[r2SCAN+rVV10//rev-vdW-DF2] reaction Rh(acac)(CO)* → Rh(acac)* + CO* on Rh(211), acac: acetylacetonate (remark: this method puts whole depositions too far uphill; the slab's lower magnetic state isn't used): reaction energy for separately adsorbed reactants and products = -0.25 eV
[harmonic transition-state theory on optB88-vdW//rev-vdW-DF2] reaction Ti(N(CH3)2)3* → Ti(N(CH3)2)2* + N(CH3)2* on Si-terminated C49-TiSi2(021) (axes a < c < b) (remark: the same calculation in rev-vdW-DF2 missed its lab check on barriers): log10 of the forward rate constant in s⁻¹ at 200 °C = 11.3, log10 of the forward rate constant in s⁻¹ at 300 °C = 11.6, log10 of the forward rate constant in s⁻¹ at 400 °C = 11.8, log10 kb (s⁻¹ per site, unit coverages) at 300 °C = 6.3
[scalar-relativistic CCSD(T)] free pair of neutral iron and silver atoms, ΔE = E_pair − ΣE_atom, lowest electronic state identified (remark: not checked against measurements): pair potential V(r) at r = 0.3 Å = 7854.6 eV, pair potential V(r) at r = 0.35 Å = 5279.8 eV, pair potential V(r) at r = 0.4 Å = 3672.4 eV, pair potential V(r) at r = 0.45 Å = 2637.7 eV, pair potential V(r) at r = 0.5 Å = 1944.5 eV, pair potential V(r) at r = 0.6 Å = 1035.0 eV
[DFT-HSE06] Si-for-C substitution in the near-interface region of SiO2 on polar-oriented 4H-SiC, C-terminated (000-1) 4H-SiC/SiO2 interface 2, site 5.8 Å from it on the 4H-SiC side, bonded to 4 Si (remark: one site in one model): net spin magnetic moment in charge state 0 = 0.00 μB, shortest bond length of the Si atom, to Si, charge state 0 = 2.147 angstrom, partial charge of the silicon atom from intrinsic atomic orbitals, charge state 0 = -0.25 e